Computed values

Calculations on hexagonal SnTi6Sb2 [P-62m] with DFT-HSE06 (remark: doubtful: it includes the strain energy of another functional's geometry) yield a formation energy of -0.44 eV atom⁻¹. With DFT-HSE06, we obtain for rhombohedral LaRb2CsI6 [R3] a formation energy of -1.78 eV atom⁻¹.